DFT results

r2SCAN meta-GGA run on Fr2RbH3 [I4/mmm], -3% biaxial strain in the (100) plane finished: softest optical mode frequency at q = 0 (negative if unstable) = 20.26 cm⁻¹, mean electronic dielectric constant ε∞ = 3.104, orientationally averaged refractive index in the long-wavelength limit = 1.762